Within r2SCAN+rVV10, Ag₂GeTe₃ (space group Cc) is found to have a C46 of -4.6 GPa.

Ni8Bi8SI (space group P4) was studied in DFT-r2SCAN (remark: elastically unstable), where its C11 equals 51.3 GPa, its C12 equals 12.6 GPa, its C13 equals 19.9 GPa, its C33 equals 100 GPa, its C44 equals 15.0 GPa and its C66 equals -2.3 GPa.

Within DFT-r2SCAN, Co4RuGa5 (space group P4/mmm) is found to have a C11 of 274 GPa, a C12 of 122 GPa, a C13 of 131 GPa, a C33 of 301 GPa, a C44 of 116 GPa and a C66 of 119 GPa.

Within DFT-r2SCAN, Bi₄Nb₂O₁₁ (space group P1̄) is found to have a C44 of 27.8 GPa, a C55 of 36.7 GPa, a C66 of 59.4 GPa, a C14 of -3.8 GPa, a C15 of -12.9 GPa and a C16 of -1.0 GPa.

SrMn6O11 (space group Cmc21) was studied in r2SCAN+U, where its C11 equals 332 GPa, its C12 equals 141 GPa, its C13 equals 95.3 GPa, its C22 equals 269 GPa, its C23 equals 122 GPa and its C33 equals 240 GPa.

Cu2(SO4)3 (space group R-3) was studied in DFT-r2SCAN, where its C11 equals 104 GPa, its C12 equals 23.6 GPa, its C13 equals 40.8 GPa, its C33 equals 101 GPa, its C44 equals 41.5 GPa and its C14 equals -5.9 GPa.

C5H11NNiO7S (space group P21) was studied in r2SCAN+rVV10, where its C11 equals 37.3 GPa, its C12 equals 25.7 GPa, its C13 equals 25.0 GPa, its C22 equals 37.2 GPa, its C23 equals 17.0 GPa and its C33 equals 34.7 GPa.

Within DFT-r2SCAN, VAsO₄ (space group P2₁/c) is found to have a C11 of 227 GPa, a C12 of 66.9 GPa, a C13 of 64.1 GPa, a C22 of 231 GPa, a C23 of 69.3 GPa and a C33 of 89.4 GPa.